First-principles data

We ran DFT (LDA) on CuAg2Ni3O6 [C2/m] and found that its density of states within about 0.4 eV of the Fermi level is 0.561 states/eV per atom, its spin polarisation near the Fermi level is 24.50 % and its largest spin moment on one atom is 0.595 μB.